Simulation summary

Mo4NbW2 (space group Fmmm), (110) surface plane, t_film = 6.4 Å; r2SCAN+SOC (remark: doubtful: it includes the strain energy of another functional's geometry); surface energy σ: 3.42 J/m²
Ga2NAs (space group R3m), (11-20) surface, 3.6 Å film; r2SCAN; surface energy σ: 0.23 J/m²
CuPt (space group I41/amd), (001) surface plane, t_film = 9.5 Å; r2SCAN; surface energy σ: 2.01 J/m²
L12 Rh3V, (311) surface plane, t_film = 6.8 Å; r2SCAN+D3(BJ) (remark: doubtful: it includes the strain energy of another functional's geometry); surface energy σ: 3.34 J/m²
HfNi4P2 (space group P42/mnm), (001) surface plane, t_film = 7.1 Å; r2SCAN+rVV10; surface energy σ: 2.41 J/m²
CuSn2Sr (space group Cmcm), (001) surface plane, t_film = 4.5 Å; SOGGA (remark: doubtful: it includes the strain energy of another functional's geometry); surface energy σ: 0.86 J/m²
Al2HfPd3 (space group P-3m1), (10-10) surface plane, t_film = 3.8 Å; PBEsol; surface energy σ: 1.88 J/m²
Au3Sb2 (space group R-3m), (11-20) surface, 4.0 Å film; HSE06 (remark: doubtful: it includes the strain energy of another functional's geometry); surface energy σ: 0.58 J/m²
hafnium disulfide (space group Fd-3m), (001) surface plane, t_film = 12.8 Å; LDA (remark: doubtful: it includes the strain energy of another functional's geometry); surface energy σ: 0.68 J/m²
CsSe2V (space group C2/c), (001) surface plane, t_film = 8.0 Å; SevenNet-l3i5 (machine-learned potential); surface energy σ: 0.38 J/m²
LiLuF4 (space group I41/a), (001) surface, 10.5 Å film; PBEsol; surface energy σ: 0.70 J/m²
MgSe3TeZn3 (space group P3m1), (11-20) surface plane, t_film = 8.2 Å; PBEsol; surface energy σ: 0.33 J/m²
half-Heusler CoGeNb, (110) surface plane, t_film = 14.0 Å; SevenNet-0 (machine-learned potential); surface energy σ: 1.55 J/m²
BNTi2 (space group Cmcm), (001) surface plane, t_film = 6.0 Å; HISS (remark: doubtful: it includes the strain energy of another functional's geometry); surface energy σ: 3.16 J/m²
AlCaF6 (space group Fm-3m), (001) surface plane, t_film = 12.1 Å; SevenNet-0 (machine-learned potential); surface energy σ: 0.21 J/m²
Ag6Ga5Zn (space group C2/m), (010) surface plane, t_film = 8.7 Å; PET-OMAD-S (machine-learned potential); surface energy σ: 0.86 J/m²
VB (space group Pnma), (001) surface, 6.4 Å film; HSE06 (remark: doubtful: it includes the strain energy of another functional's geometry); surface energy σ: 4.44 J/m²
AgAlLaY (space group F-43m), (110) surface plane, t_film = 10.4 Å; MS-PBEl (remark: doubtful: it includes the strain energy of another functional's geometry); surface energy σ: 0.88 J/m²
MgSe2TeZn2 (space group Imm2), (100) surface plane, t_film = 6.2 Å; PET-OMat-S (machine-learned potential); surface energy σ: 0.29 J/m²
SeTe2Zn3 (space group Cc), (010) surface plane, t_film = 18.8 Å; r2SCAN+D4; surface energy σ: 0.46 J/m²
AlInO3 (space group R3c), (11-20) surface plane, t_film = 7.7 Å; HSE06; surface energy σ: 1.36 J/m²
Fe4ZnGa (space group C2/m), (100) surface, 14.0 Å film; HISS (remark: doubtful: it includes the strain energy of another functional's geometry); surface energy σ: 1.78 J/m²
S4V5 (space group I4/m), (101) surface plane, t_film = 5.9 Å; r2SCAN+D3(BJ)-ATM; surface energy σ: 1.87 J/m²
LaNi4Sn2Y (space group P-6m2), (11-20) surface plane, t_film = 6.5 Å; r2SCAN; surface energy σ: 1.39 J/m²
AlP3Si (space group Pnma), (001) surface plane, t_film = 6.1 Å; PBEsol; surface energy σ: 0.49 J/m²
gold (space group R-3m), (0001) surface plane, t_film = 14.3 Å; PBEsol+D3(BJ) (remark: doubtful: it includes the strain energy of another functional's geometry); surface energy σ: 1.72 J/m² [lab value: Au (Fm-3m): mean surface energy 1.41 J/m² (near melting point)]
LuNiAl2 (space group Cmcm), (001) surface, 6.8 Å film; r2SCAN; surface energy σ: 1.95 J/m²
CeRuSn (space group C2/m), (010) surface, 7.1 Å film; PET-OMat-S (machine-learned potential); surface energy σ: 0.95 J/m²
PdFeOTe (space group P4/nmm), (101) surface, 7.0 Å film; BEEF-vdW (remark: doubtful: it includes the strain energy of another functional's geometry); surface energy σ: 0.62 J/m²
SScSe (space group P-1), (100) surface plane, t_film = 11.2 Å; PBEsol; surface energy σ: 0.67 J/m²
RbLi2AcBi2 (space group P-3m1), (11-20) surface, 4.9 Å film; r2SCAN; surface energy σ: 0.50 J/m²
Pd3S (space group Cmcm), (100) surface plane, t_film = 11.0 Å; r2SCAN; surface energy σ: 1.38 J/m²